According to RPBE, Mn substituting for Ru at the Σ9 (221)[1-10] symmetric tilt grain boundary in CsCl-type RuAl (1.25 solute atoms per nm²) (remark: not checked against measurements) has a segregation energy from the same sort of site in bulk RuAl (negative if bound) (most stable site) of -0.31 eV.